Computed values

the reaction N2H4* + Br* → NH2NH* + HBr* on Mo(110) precovered with 5.3 Br per nm², 1.12 nm² cell | harmonic transition-state theory on RPBE//rev-vdW-DF2 (remark: the layer rearranges into a higher form than its reference, and a lower one may exist) | base-10 logarithm of the per-site reverse rate constant in s⁻¹ at 300 °C and unit coverages 6.3
reaction HI* + F* → HF* + I* on Rh(111) | harmonic transition-state theory on rev-vdW-DF2 (remark: this method missed its lab check on barriers; no saddle, as the path falls straight to the products) | base-10 logarithm of the per-site reverse rate constant in s⁻¹ at 300 °C and unit coverages -2.8
the reaction Mo(NH3)F6* → MoF6* + NH3* on Mo/N-terminated β-Mo2N(001) | harmonic transition-state theory on r2SCAN+rVV10//rev-vdW-DF2 (remark: the same calculation in rev-vdW-DF2 missed its lab check on barriers; may include the slab's own magnetism; the program warned about an electronic state; a lower minimum than the products' lies just after the saddle) | base-10 logarithm of the per-site reverse rate constant in s⁻¹ at 300 °C and unit coverages 5.0
H2O* + F* -> HF* + OH* on Ru (0001) | harmonic transition-state theory on rev-vdW-DF2 (remark: this method missed its lab check on barriers) | base-10 logarithm of the per-site reverse rate constant in s⁻¹ at 300 °C and unit coverages 12.3
MoOCl4 + SiH3 → MoOCl3 + SiH3Cl reaction with all species adsorbed on the Si-terminated (112) surface of the tetragonal phase of MoSi2 | harmonic transition-state theory on r2SCAN+rVV10//rev-vdW-DF2 (remark: the same calculation in rev-vdW-DF2 missed its lab check on barriers; the path may rise further; only an estimate, as no saddle converged) | base-10 logarithm of the per-site reverse rate constant in s⁻¹ at 300 °C and unit coverages 4.6
reaction TiBr4* + Si* → TiBr3* + SiBr* on Si-terminated C54-TiSi2(111) | harmonic transition-state theory on r2SCAN+rVV10//rev-vdW-DF2 (remark: the same calculation in rev-vdW-DF2 missed its lab check on barriers; the barrier may be too low, as DFT didn't follow the whole path) | base-10 logarithm of the per-site reverse rate constant in s⁻¹ at 300 °C and unit coverages 7.5
dissociation of adsorbed AlH(CH3)2Cl into Al(CH3)2Cl* and H* on Al-terminated θ-CuAl2(001) | harmonic transition-state theory on optB88-vdW//rev-vdW-DF2 (remark: the same calculation in rev-vdW-DF2 missed its lab check on barriers) | base-10 logarithm of the per-site reverse rate constant in s⁻¹ at 300 °C and unit coverages 10.7
surface reaction NbI5(ads) + SiH3(ads) → NbI4(ads) + SiH3I(ads) on Si-terminated NbSi2(10-12) | harmonic transition-state theory on optB88-vdW//rev-vdW-DF2 (remark: the same calculation in rev-vdW-DF2 missed its lab check on barriers; the surface itself rearranges; only an estimate, as no saddle converged) | base-10 logarithm of the per-site reverse rate constant in s⁻¹ at 300 °C and unit coverages 3.2